[PET-MAD-S 1.6 (machine-learned potential)] AlB2-type NbB2 (P6/mmm), neutral C interstitial, 24-atom cell, Nb-rich: defect formation energy = 5.76 eV
[HSE] Al4 O12 Sc3 Y1 (No. 6): density = 4.582 g/cm³, mean distance to the nearest neighbour = 1.933 Å, lattice constant a = 4.984 Å, lattice constant b = 7.251 Å, lattice constant c = 5.251 Å, β of the conventional cell = 90.27 °